Calculated properties

compound & symmetry & theory & theoretical absorption edge offset above E_g [eV] & direct absorption onset at α = 10 μm⁻¹ [eV] & linear absorption coefficient (direct transitions, 589 nm) [per μm] & ideal solar conversion efficiency of a 0.5 micron thick PV cell without phonon-assisted absorption [%] \\
\hline
CdS & R3m & r2SCAN+rVV10 shifted to the HSE06 gap & 0.02 & 3.42 & 0.00 & 18.4 \\
CaO12Ra4U3 & C2/m & r2SCAN+U shifted to the HSE06 gap & 0.00 & 2.16 & 6.1 & 18.1 \\